transition-state theory on r2SCAN+rVV10 (no better than guessing on published processes) predicts that the initial uptake of tetrakis(dimethylamido)hafnium after the inhibitor butylphosphonic acid (100 Pa; a layer with a one-molecule gap in each cell wherever it stays) on bare Cu(111) versus amorphous SiO2 with 4.1 OH per nm² (precursor at 10 Pa) (remark: this method missed its lab check on sticking probabilities; first steps on ideal surfaces, not a film's selectivity; one patch of a glass that a learned potential made; the slab has a lower form; this approach missed its lab check on selectivity; uptake on Cu(111) may be too low; uptake on SiO2 may be too high) has a log10 of the Cu(111)/SiO2 uptake rate ratio at 150 °C of -17.4, a log10 of the Cu(111)/SiO2 uptake rate ratio at 250 °C of -15.9 and a log10 of the Cu(111)/SiO2 uptake rate ratio at 350 °C of -14.8.